Computed values

## Sc2SeS [R-3m]
DFT (r2SCAN) results
3d-projected electron count per Sc site in the occupied bands: 2.0
band center ε_3d − E_F of occupied Sc states: -3.38 eV
4p-projected electron count per Se site in the occupied bands: 4.8
band center ε_4p − E_F of occupied Se states: -4.83 eV
3p-projected electron count per S site in the occupied bands: 4.7
band center ε_3p − E_F of occupied S states: -5.89 eV

## tetragonal In3AgAs2Te2 [P-4m2]
r2SCAN+rVV10 results
4d-projected electron count per Ag site in the occupied bands: 9.9
band center ε_4d − E_F of occupied Ag states: -3.99 eV
5s-projected electron count per In site in the occupied bands: 1.1
band center ε_5s − E_F of occupied In states: -6.30 eV
5p-projected electron count per In site in the occupied bands: 1.7
4s-projected electron count per As site in the occupied bands: 1.5

## Ni3OF5 [P1]
r2SCAN+U results
3d-projected electron count per Ni site in the occupied bands: 8.1
occupied Ni 3d band center relative to the valence band maximum: -2.47 eV
2p-projected electron count per O site in the occupied bands: 4.8
occupied O 2p band center relative to the valence band maximum: -3.08 eV
2p-projected electron count per F site in the occupied bands: 5.7
occupied F 2p band center relative to the valence band maximum: -3.85 eV

## rhombohedral Sc8PTe3Se3 [R-3m]
DFT (r2SCAN) results
3d-projected electron count per Sc site in the occupied bands: 2.0
band center ε_3d − E_F of occupied Sc states: -2.58 eV
3p-projected electron count per P site in the occupied bands: 4.0
band center ε_3p − E_F of occupied P states: -3.76 eV
5s-projected electron count per Te site in the occupied bands: 1.7
band center ε_5s − E_F of occupied Te states: -12.58 eV

## tetragonal Fe4LuGe2 [P42/mnm]
DFT (r2SCAN) results
4s-projected electron count per Ge site in the occupied bands: 1.4
band center ε_4s − E_F of occupied Ge states: -9.58 eV
4p-projected electron count per Ge site in the occupied bands: 3.3
band center ε_4p − E_F of occupied Ge states: -3.71 eV

## orthorhombic ZnBiLiO4 [Imma]
DFT (r2SCAN) results
6s-projected electron count per Bi site in the occupied bands: 1.0
occupied Bi 6s band center relative to the valence band maximum: -9.21 eV
6p-projected electron count per Bi site in the occupied bands: 1.1
occupied Bi 6p band center relative to the valence band maximum: -4.51 eV
3d-projected electron count per Zn site in the occupied bands: 9.9
occupied Zn 3d band center relative to the valence band maximum: -4.41 eV

## rhombohedral YbBaAsBr [R3m]
r2SCAN+rVV10 results
5p-projected electron count per Ba site in the occupied bands: 5.9
band center ε_5p − E_F of occupied Ba states: -14.29 eV
5d-projected electron count per Yb site in the occupied bands: 1.4
4f-projected electron count per Yb site in the occupied bands: 13.6
band center ε_4f − E_F of occupied Yb states: -0.13 eV
4s-projected electron count per As site in the occupied bands: 1.6

## cubic MgY6Se8 [Fm-3m]
r2SCAN+rVV10 results
4d-projected electron count per Y site in the occupied bands: 2.1
4p-projected electron count per Se site in the occupied bands: 4.7
band center ε_4p − E_F of occupied Se states: -4.73 eV

## monoclinic CuAg2CaF6 [P21/c]
r2SCAN+U results
4d-projected electron count per Ag site in the occupied bands: 10
occupied Ag 4d band center relative to the valence band maximum: -0.70 eV
3d-projected electron count per Cu site in the occupied bands: 9.1
occupied Cu 3d band center relative to the valence band maximum: -3.50 eV
2p-projected electron count per F site in the occupied bands: 5.7
occupied F 2p band center relative to the valence band maximum: -3.65 eV

## rhombohedral PuY3Rb3S8 [R-3m]
r2SCAN+rVV10 results
3p-projected electron count per S site in the occupied bands: 4.8
occupied S 3p band center relative to the valence band maximum: -1.74 eV

## monoclinic SrEuCN2Br2 [Cm]
DFT (r2SCAN) results
2p-projected electron count per N site in the occupied bands: 4.0
occupied N 2p band center relative to the valence band maximum: -5.71 eV
4p-projected electron count per Br site in the occupied bands: 5.6
occupied Br 4p band center relative to the valence band maximum: -5.07 eV

## monoclinic MoTiSb4 [Cm]
DFT (r2SCAN) results
3d-projected electron count per Ti site in the occupied bands: 3.0
band center ε_3d − E_F of occupied Ti states: -1.65 eV
4d-projected electron count per Mo site in the occupied bands: 5.5
band center ε_4d − E_F of occupied Mo states: -2.48 eV
5s-projected electron count per Sb site in the occupied bands: 1.6
band center ε_5s − E_F of occupied Sb states: -9.59 eV